According to r²SCAN+rVV10, the reaction EtOH → C2H5O* + H* (by C-H scission; EtOH = ethanol) on bare Cu(111) (0.88 nm² cell) (remark: this method missed its lab check on barriers) has an activation barrier (from the adsorbed state) of 1.34 eV and a transition-state energy (relative to the separated reactants) of 0.69 eV.
According to GGA-PBEsol, the band of the bend of CH bonded to two C and Hf (mixed with the C-C stretch of CH bonded to two C and Hf; the 3rd highest in wavenumber of 5 such; 2 modes per cell) at the reacting site before the step O-H* + O-Hf(C5H5)(NMe2)2* → (O)2Hf(C5H5)(NMe2)* + HNMe2 (earlier: HfCp(NMe2)3 binds at O-H and loses NMe2 as HNMe2) on amorphous SiO2 with 4.1 OH per nm² (1.5 nm² cell) (remark: not checked against measurements; one small patch, and a learned potential made the glass) has an infrared intensity (per cell, field normal to the surface) of 11 km/mol.
At the transition-state theory on RPBE//r²SCAN+rVV10 level, the reaction CH3Cl(g) → CH3* + Cl* (dissociative adsorption) at two neighbouring top atoms (bare Si and bare Si) on otherwise H-covered 4H-SiC(0001) (0.98 nm² cell) (remark: r2SCAN+rVV10 missed its lab check on barriers; a spin crossing wasn't calculated; its electronic state is in doubt) shows a log10 of the rate of crossing the barrier in s⁻¹ (from the gas at 1 Torr, per free site, 1100 °C) of 2.2, a log10 of the rate of crossing the barrier in s⁻¹ (from the gas at 1 Torr, per free site, 1350 °C) of 2.6 and a log10 of the rate of crossing the barrier in s⁻¹ (from the gas at 1 Torr, per free site, 1600 °C) of 2.9.
At the HSE06 ΔSCF on r²SCAN+rVV10 geometries level, an O atom (bonded to H and C; donating an H bond to O) of intact adsorbed HCOOH on hydroxyl-covered monoclinic HfO₂(1̄11) with OH densities of 2.3 nm⁻² (terminal) and 2.3 nm⁻² (bridging) (adsorbate coverage of 0.76 per nm²) (remark: not checked against measurements; at best metastable, as a reacted form is lower) shows a core-level O 1s binding-energy shift (relative to O bonded to H and C in gaseous HCOOH) of -1.71 eV.
At the optB88-vdW//rev-vdW-DF2 level, *AlH₂ + *CuI → *AlH₂I + *Cu on Al-terminated θ-phase CuAl₂(001) (remark: the same calculation in rev-vdW-DF2 missed its lab check; the surface itself rearranges) shows an activation barrier from the separately adsorbed reactants of 0.46 eV.
According to GGA-PBEsol, wurtzite-structure BeO with 16.7% of its cation sites occupied by Zn (fully relaxed, single Be₄₀Zn₈O₄₈ SQS, single domain) (remark: not checked against measurements) has an elastic constant C11 of 365 GPa, an elastic constant C12 of 129 GPa, an elastic constant C13 of 104 GPa, an elastic constant C33 of 394 GPa and an elastic constant C44 of 106 GPa.
At the LAK on r²SCAN geometries level, an O atom (bonded to 3 Ga; 3.14 Å from the defect) at interstitial H (charge +1; as a hydroxyl; nearest metals Ga at 2.4 Å, Ga at 2.5 Å, Ga at 2.6 Å, Ga at 2.7 Å and Ga at 3.2 Å) in amorphous form of Ga₂O₃ (remark: such values missed their lab check; a learned potential made the glass) shows a quadrupole coupling C_Q of ¹⁷O of 5.79 MHz.
At the TASK level, an O vacancy with added S near the interface of amorphous Al2O3 on amorphous InGaZnO4 (0.2 Å into the amorphous InGaZnO4 from interface 1) (remark: one site in one model; includes a wider rearrangement of the stack; the same calculation in HSE06 missed its lab check) shows a transition level above valence band of amorphous InGaZnO4 (+4/+2) of 1.19 eV.
At the rev-vdW-DF2 level, the reaction Ru(acac)2* → Ru(CH3C(O)CC(CH3)O)(acac)* + H* on Al-terminated RuAl(100) (acac: acetylacetonate) (remark: this method missed its lab check; the barrier may be too low, as DFT didn't follow the whole path) shows an activation barrier from the adsorbed reactant of 1.96 eV.
At the a collision-limit estimate on PBE0-D3(BJ) level, the gas-phase reaction In(OAc)3 → In(OAc)2 + OAc (remark: not checked against measurements) shows a log10 of an upper bound on the high-pressure rate constant in s⁻¹ (200 °C) of -21.9, a log10 of an upper bound on the high-pressure rate constant in s⁻¹ (300 °C) of -14.6 and a log10 of an upper bound on the high-pressure rate constant in s⁻¹ (400 °C) of -9.5.
According to a mean-field microkinetic model on r²SCAN+rVV10//rev-vdW-DF2 (worse than guessing on published processes), ABC-type thermal ALD of Ru on Ru(0001) (A = Ru(EtCp)2, B = HI, C = H₂) (doses: 10 Pa for 2 s then 100 Pa for 10 s then 100 Pa for 10 s, with 5 s purges) (remark: this model missed its lab check; the model has no sink for the precursor's carbon, so any that stays limits growth; self-limited growth, with solid C favoured) has a net Ru growth per cycle (400 °C) of 0.67 atoms/nm².
At the r²SCAN level, rock salt Al0.75Sc0.25N with Be on 4.17% of the cation sites and O on 4.17% of the anion sites (stress-free, one quasi-random Al34Sc12Be2N46O2 cell) (remark: the same calculation in HSE06 missed its lab check) shows a theoretical band gap (counting any defect levels) of 2.32 eV.